First-principles data

| formula | space group | case | functional | remark | ionization potential (IP) [eV] |
|---|---|---|---|---|---|
| monoclinic In6Ga2TeSe7 | Cm, No. 8 | 2D sheet, 2 layers | HSE06+D3 | doubtful | 5.86 |
| trigonal SrCuO6I | P312, No. 149 | (11-20) facet, 10.3 Å film | r²SCAN | - | 6.48 |
| orthorhombic Cs2SnBrI3 | Immm, No. 71 | (100) facet, 14.4 Å film | HSE | - | 4.88 |
| monoclinic ZrTeSe4 | P2/m, No. 10 | 2D sheet, 1 layer | HSE06+D3 | - | 5.95 |
| tetragonal BeCd3S4 | I-42m, No. 121 | (100) facet, 14.0 Å film | r²SCAN+rVV10 | - | 6.39 |
| HfSn2S2Se4 | - | 2D sheet | HSE | - | 6.43 |
| SrCaNI | R-3m | (11-20) surface, 3.9 Å film | GGA-PBEsol | - | 3.15 |
| orthorhombic ordered Mg0.4Cd0.6Te | Imm2, No. 44 | (100) facet, 4.6 Å film | TM | - | 5.68 |